First-principles data

- Na(110)/Co2B(101) junction: r2SCAN+rVV10 work per unit area to separate the interface into two free surfaces 1.55 J/m2, closest atomic contact across the interface 2.59 Å, work function of Na minus that of Co2B -1.53 eV
- Ti4O5(100)/BaMg2P2(10-11) interface: r2SCAN+rVV10 with HSE06 band edges (remark: this method failed a lab check: a barrier's change between two metals on one substrate) barrier height ΦBn 0.00791 eV, barrier height ΦBp 1.75 eV
- P-4m2 AlInP2(100) [zincblende (110)] on I-42d CuInSe2(110): r2SCAN+rVV10 work per unit area to separate the interface into two free surfaces 1.61 J/m2, closest atomic contact across the interface 2.24 Å, interfacial dipole 0.0733 eV
- W2C(010)/AlF3(01-12) junction: r2SCAN+rVV10 closest atomic contact across the interface 2.19 Å, interfacial dipole -1.44 eV
- WSi2(001)/hexagonal La(0001) junction: r2SCAN+rVV10 work per unit area to separate the interface into two free surfaces 3.57 J/m2, closest atomic contact across the interface 2.89 Å, work function of WSi2 minus that of La 1.23 eV
- Ti(0001)/GaF3(10-11) junction: r2SCAN+rVV10 (remark: this method failed a lab check: work of separation) work per unit area to separate the interface into two free surfaces 3.47 J/m2
- Pnma PtSi(100) on P-3m1 CaMg2As2(0001): r2SCAN+rVV10 with HSE06 band edges (remark: this method failed a lab check: a barrier's change between two metals on one substrate) barrier height ΦBn 1.17 eV, barrier height ΦBp 0.668 eV
- zircon-type ScVO4 in I41/amd: DFT-r2SCAN magnetic moment 0.00 μB per atom
- Pt(111)/TlBiS2(0001) junction: r2SCAN+rVV10 closest atomic contact across the interface 2.71 Å, interfacial dipole 1.96 eV
- Sr(0001)/GaP(110) junction: r2SCAN+rVV10 closest atomic contact across the interface 2.91 Å, interfacial dipole -2.00 eV
- Ni3Sn4(001)/PdSe2(001) junction: r2SCAN+rVV10 (remark: this method failed a lab check: work of separation) work per unit area to separate the interface into two free surfaces 0.917 J/m2
- junction between Zn0.1875Mg0.8125S0.5625Se0.4375 and Hg0.0625Zn0.1875Mg0.75S0.5625Se0.4375, pseudomorphic on InP(001): HSE06 + SOC barrier height for electrons going from Zn0.1875Mg0.8125S0.5625Se0.4375 to Hg0.0625Zn0.1875Mg0.75S0.5625Se0.4375 -0.235 eV, barrier height for holes going from Zn0.1875Mg0.8125S0.5625Se0.4375 to Hg0.0625Zn0.1875Mg0.75S0.5625Se0.4375 -0.165 eV, calculated band gap of Zn0.1875Mg0.8125S0.5625Se0.4375 3.48 eV, calculated band gap of Hg0.0625Zn0.1875Mg0.75S0.5625Se0.4375 3.08 eV
- TiGa3(001)/KZnF3(100) junction: r2SCAN+rVV10 closest atomic contact across the interface 2.14 Å, interfacial dipole 0.387 eV
- black phosphorus bilayer: r2SCAN+rVV10 energy per unit area required to separate the layers 0.380 J/m2, tangential stiffness 16.3 GPa/nm, interlayer gap between outermost atomic planes 3.24 Å
- a-SiO2/TaO_x/a-HfO2: DFT-r2SCAN (remark: a learned potential made the glass) ΔVt -0.119 V, additional thickness 3.31 Å, energy per cation with respect to the bulk crystalline oxide 0.171 eV
- RbSmS2(10-14)/CdCN2(01-12) junction: r2SCAN+rVV10 work per unit area to separate the interface into two free surfaces 0.563 J/m2, closest atomic contact across the interface 2.46 Å, interfacial dipole -0.242 eV
- Sb3W–a-SiO2 interface: DFT-r2SCAN (remark: a learned potential made the glass) Φm,eff 4.47 eV, work function Φ of the detached electrode 4.35 eV, unrelaxed W_sep 0.067 J/m2
- NbP(103)/hexagonal La(0001) junction: r2SCAN+rVV10 work per unit area to separate the interface into two free surfaces 2.91 J/m2, closest atomic contact across the interface 2.79 Å, work function of NbP minus that of La 1.63 eV
- Ag3Sn(100)/BaZnO2(0001) junction: r2SCAN+rVV10 closest atomic contact across the interface 2.07 Å, interfacial dipole 0.996 eV
- Au(110)/Sr2ZnN2(110) junction, coincidence cell 4: r2SCAN+rVV10 closest atomic contact across the interface 2.14 Å, interfacial dipole 2.30 eV
- orthorhombic perovskite BaTiO3(010)/BP(110) heterointerface: r2SCAN+rVV10 with HSE06 band edges barrier height for holes going from BaTiO3 to BP -2.82 eV, barrier height for electrons going from BP to BaTiO3 -1.25 eV
- OsAs2(010)/InP(110) junction: r2SCAN+rVV10 work per unit area to separate the interface into two free surfaces 0.980 J/m2, closest atomic contact across the interface 2.28 Å, interfacial dipole 0.115 eV
- Nb2Se(001)/BaMg2As2(10-11) junction: r2SCAN+rVV10 (remark: this method failed a lab check: work of separation) work per unit area to separate the interface into two free surfaces 0.732 J/m2
- InOCl/ZrS2 heterobilayer: r2SCAN+rVV10 with HSE06 band edges (remark: this method failed a lab check: barrier for holes) barrier height for holes going from ZrS2 to InOCl 1.70 eV